Simulation summary

We ran HSE06, on the structure from r²SCANh on β-HfMo2O8 and found that its high-frequency dielectric constant (HSE06) is 4.16.
We ran PBEsol, with HSE06's band energies on MgSnP2 (I-42d, No. 122) and found that its product of the hole mobility and the 3/2 power of the relative DOS effective mass is 75 cm² V⁻¹ s⁻¹ and its in-plane hole mobility (ab plane of a tetragonal, trigonal or hexagonal crystal) is 120 cm² V⁻¹ s⁻¹.